Simulation summary

a 5-layer stack of BN in Ab Bc Cb Ac Ca stacking (sites lettered from the bottom, anions in capitals) was studied in r²SCAN+rVV10, where its lattice constant (fixed at the lone layer's) equals 2.498 Å.

polar orthorhombic (Pca21) Hf0.5Zr0.5O2 with N on 1.56% of the anion sites and F on 1.56% of the anion sites (fully relaxed, single Hf16Zr16O62NF SQS) was studied in DFT-HSE06 (remark: not checked against measurements), where its lattice constant a equals 5.257 Å, its lattice constant b equals 5.050 Å and its lattice constant c equals 5.080 Å.

SiH3Cl on δ-Ni2Si(100), Ni-terminated, in the b < a < c axis setting was studied in optB88-vdW//rev-vdW-DF2 (remark: the same calculation in rev-vdW-DF2 missed its lab check), where its adsorption energy (negative if bound) equals -1.70 eV and its formation energy (against SiH4(g), HCl(g) and H2(g)) equals -2.49 eV.

V_O near the a-Al2O3/a-SiO2 interface (2.1 Å deep in the a-Al2O3 layer measured from interface 2, bonded to 3 Al) was studied in DFT-r2SCAN (remark: one site in one model; includes a wider rearrangement of the stack; the same calculation in HSE06 missed its lab check), where its effective correlation energy U (charge 0) equals 2.52 eV.

B on Si's site at the extrinsic stacking fault on (111) in Si (Fd-3m) (charge -1, relative to its site in the bulk) was studied in PBEsol on rescaled r²SCAN geometries (VASP) (remark: not checked against measurements), where its site energy (1.2 Å from the fault's middle, in cubic stacking) equals 0.010 eV, its site energy (2.0 Å from the fault's middle, in hexagonal stacking) equals 0.038 eV and its site energy (5.1 Å from the fault's middle, in cubic stacking) equals 0.009 eV.

Within r²SCAN+rVV10 with PBEsol's Born charges and ε∞, BaTiO3 perovskite with 2 La on Ba sites and 1 barium vacancy per 8 f.u. (lowest-energy configuration found, relaxed at zero stress, space group Cm, pseudocubic axes a ≤ b ≤ c, single domain, clamped, 0 K) (remark: this method missed its lab check; functionals disagree over twofold along one direction; functionals disagree on how polar it is; the cell is polar, so this may be a frozen ferroelectric's response) is found to have a mean static permittivity of 142, a static permittivity along a of 194, a static permittivity along b of 116 and a static permittivity along c of 116.

Within harmonic transition-state theory on RPBE//rev-vdW-DF2, the decomposition of SiF3I* into SiF2I* and F* over Si/Ti-terminated TiSi2(131) in the C54 phase (lattice constants ordered a < b < c) (remark: DFT didn't follow the whole path) is found to have a log10 of the forward rate constant in s⁻¹ (200 °C) of 7.7, a log10 of the forward rate constant in s⁻¹ (300 °C) of 8.5, a log10 of the forward rate constant in s⁻¹ (400 °C) of 9.0, a log10 of the backward rate constant in s⁻¹ (300 °C, per site at unit coverages) of -7.1 and a log10 of the reaction probability per collision from the gas (300 °C) of -8.1.

V_O near the a-SiO2/a-InGaZnO4 interface (3.1 Å into the amorphous InGaZnO4 from interface 2, total charge +1, reaction: H in the O vacancy → the vacancy + H on a nearby anion) was studied in DFT-r2SCAN (remark: one path at one site in one model; not checked against measurements), where its forward barrier equals 0.96 eV.

the gas-phase oxidative addition of NH3 to IrCl3 to form IrH(NH2)Cl3 was studied in PBE0-D3(BJ)//ωB97X-D3(BJ) (remark: the same calculation in ωB97M-V missed its lab check on activation energies; strong spin-orbit coupling is left out), where its activation enthalpy at 298 K (from separated reactants, triplet path) equals -21.5 kJ/mol.

An O atom (of a hydroxyl; neighbours Zn at 1.96 Å (which has 3 O), Zn at 2.16 Å (5 O), In at 2.22 Å (3 O); H at 0.984 Å; 0.98 Å from the defect) at interstitial H (charge -1; as a hydroxyl; nearest metals Zn at 2.3 Å, Zn at 2.6 Å, In at 2.9 Å, In at 3.0 Å and In at 3.3 Å) in amorphous InGaZnO4 of low density (5.24 g/cm³) was studied in HSE06 on r²SCAN geometries (remark: such values missed their lab check; a learned potential made the glass; metals trap two of the electrons, and in HSE06 such forms are almost never as stable as charge +1), where its quadrupole coupling C_Q of ¹⁷O equals -4.93 MHz and its field-gradient asymmetry η equals 0.39.

the He + Rb system (two neutral atoms in free space) (lowest electronic state found, classical scattering, repulsive part of the potential, vs. center-of-mass energy) was studied in scalar-relativistic LDA (remark: not checked against measurements), where its momentum-transfer cross section (at 100 eV) equals 1.67 Å², its momentum-transfer cross section (at 300 eV) equals 0.788 Å², its momentum-transfer cross section (at 1000 eV) equals 0.287 Å² and its momentum-transfer cross section (at 3000 eV) equals 0.0997 Å².

Within rev-vdW-DF2//r²SCAN+rVV10, the reaction [C2H3O2]* + Mo(cht)(CO)3 → [C2H3O2]Mo(cht)(CO)2* + CO (Mo(cht)(CO)3 = tricarbonyl(cycloheptatriene)molybdenum) at a full inhibitor layer of acetic acid (bound by AcOH → C2H3O2* + ½ H2; 7.4 per nm²), less one molecule per cell, on W(110) (clean surface) (cell footprint 1.48 nm²) (remark: not checked against measurements) is found to have a reaction energy (from the separated reactants to the adsorbed products) of 1.69 eV and a reaction energy (from the separated reactants to the separated products) of 1.81 eV.